Computed values

DD-RSH-CAM with spin-orbit coupling run on ordered MgTe0.75S0.25 (Pmm2, No. 25) finished: calculated band gap = 3.19 eV
r2SCAN+rVV10 run on GaV5C2 (Immm, No. 71) finished: mean ε2 of the transitions between bands from 800 to 2500 nm = 44.9, mean absorption of a small sphere in water from 700 to 1350 nm = 4.7 μm² per μm³, mean absorption of a small sphere in water from 400 to 700 nm = 13.1 μm² per μm³
AMSET without the carriers' screening of phonons (r2SCAN's bands fitted to HSE06's, with spin-orbit coupling) run on Al2ZnGeN4 (Pmn21, No. 31), temperature: 300, bands: hse06, carriers: electrons, doping: 19 finished: Seebeck coefficient with 10¹⁹ electrons per cm³ at 300 K by AMSET = -121 μV/K, peak power factor with electrons at 300 K by AMSET = 4.9 μW/(cm K²), peak power factor with electrons at 300 K by AMSET along the best axis = 5.1 μW/(cm K²), ratio of the best axis's peak power factor with electrons at 300 K by AMSET to the worst axis's at that doping = 1.1, peak figure of merit with electrons at 300 K for an assumed lattice = 0.14
r2SCAN meta-GGA run on CoTbSi3 (I4mm, No. 107), (100) surface, no spin finished: surface energy = 1.36 J/m2
r2SCAN meta-GGA run on KAg2AsO4 (I-42m) finished: density = 5.34 g/cm³, energy above competing phases = -12 meV/atom, cohesive energy = 3.73 eV/atom
r2SCAN meta-GGA run on In3Ho (Pm-3m, No. 221) finished: formation energy = -0.52 eV/atom
r2SCAN+rVV10 run on SrTl2 (P63/mmc), (10-13) surface finished: surface energy = 0.74 J/m2
r2SCAN with independent particles and HSE06's gap run on CdAg2SiTe3S (Cm, No. 8) finished: spread of the onset of absorption between polarisations = 0.49 eV, electronic permittivity by independent particles = 7.92, limiting solar efficiency of a film 500 nm thick = 25.2 %, absorption coefficient at 589 nm = 5.01 per μm
r2SCAN meta-GGA run on Ba3Cu4As4 (Immm), (211) surface finished: surface energy = 0.51 J/m2
r2SCAN meta-GGA run on Fe2Co3Ga (P-3m1), (10-14) surface finished: surface energy = 2.41 J/m2
r2SCAN meta-GGA run on In2Co21B6 (Fm-3m, No. 225), (110) surface finished: work function = 4.43 eV
Boltzmann equation in r2SCAN+rVV10 run on CuNaSe2 (Pnnm, No. 58) finished: share of the lattice thermal conductivity that is tunnelling between modes at 300 K by the Boltzmann equation in r2SCAN = 3.49 %, ratio of the best direction's lattice thermal conductivity to the worst's at 300 K by the Boltzmann equation in r2SCAN = 5.77, lattice thermal conductivity in its worst direction at 300 K by the Boltzmann equation in r2SCAN = 1.29 W/(m K), mean width of the phonons, as a share of their frequency, at 300 K by the Boltzmann equation in r2SCAN = 2.98 %, mean lattice thermal conductivity at 300 K by the Boltzmann equation in r2SCAN = 3.52 W/(m K)
PBEsol, at 300 K with vibrations run on Tb4Bi3 (I-43d) finished: volume at 300 K with vibrations by PBEsol = 28.80 Å³ per atom
r2SCAN meta-GGA run on AuInO2 (P63/mmc), (11-20) surface finished: surface energy = 1.03 J/m2
r2SCAN meta-GGA run on SmAg2Zn3 (P6/mmm) finished: plasma energy in r2SCAN = 5.44 eV, resistivity at 300 K of a square wire 8 nm wide in r2SCAN = 29.9 μΩ cm, phonon-limited resistivity at 77 K by Ziman's formula in r2SCAN = 4.69 μΩ cm, Drude lifetime of the electrons at 300 K = 7.44 fs, rise of the phonon-limited resistivity with temperature at 300 K in r2SCAN = 0.344 % per K, ratio of the highest to the lowest resistivity by direction in r2SCAN = 1.36
r2SCAN's bands fitted to HSE06's (with spin-orbit coupling) run on CdSb-type ZnAs, temperature: 600, bands: hse06, doping: 19 finished: band gap of the bands used, in HSE06 with spin-orbit coupling, negative for an overlap = 0.91 eV
r2SCAN+U run on ordered Sr0.25Ca0.75O (C2/m, No. 12), (31-1) surface finished: surface energy = 0.71 J/m2
r2SCAN meta-GGA run on In4Y3Ca (R-3m, No. 166) finished: London penetration depth without defects in r2SCAN, with any correction for spin-orbit coupling = 65 nm, coherence length without defects in r2SCAN, with any correction for spin-orbit coupling = 3137 nm, product of λ and the phonons' mean square energy in r2SCAN, with any correction for spin-orbit coupling = 60 meV², logarithmic mean energy of the phonons that couple in r2SCAN, with any correction for spin-orbit coupling = 9.6 meV
r2SCAN, for the best-conducting or the mean polarisation run on Fe6Co (R-3m) (remark: above a zero of ε1 at 2.92 eV that is too damped to count) finished: energy of the lowest plasmon for the best-conducting or the mean polarisation = 7.03 eV
r2SCAN meta-GGA run on RuCa3NaO6 (R-3c, No. 167), (10-11) surface (remark: may be polar) finished: surface energy = 1.27 J/m2
r2SCAN+rVV10 run on K2NaInSb2 (Cmce) finished: calculated band gap = 1.08 eV
r2SCAN+U run on Ta2Mn3O8 (I41/a, No. 88), (211) surface finished: surface energy = 1.01 J/m2
HSE06 hybrid DFT run on TaMnCu6Se8 (F-43m, No. 216) finished: density = 5.53 g/cm³, energy above competing phases = 63 meV/atom
r2SCAN meta-GGA run on CoMn8 (I4/mmm, No. 139), (310) surface finished: surface energy = 1.80 J/m2